First-principles data

Sr3SnO4 (P4/mmm)
functional: r²SCAN
calculated band gap: 0.24 eV

Be3Te8SeO16F12 (P1)
functional: HSE06+D3
calculated band gap: 4.28 eV

Ru2VO6 (C2/m)
functional: r2SCAN+U
calculated band gap: 0.00 eV

KLi3Ti2F12 (R-3c)
functional: HSE06
calculated band gap: 7.15 eV